Computed values

Sr$_3$WN$_3$ (P6$_3$/m) / HSE06 hybrid DFT / calculated E$_g$: 0.00 eV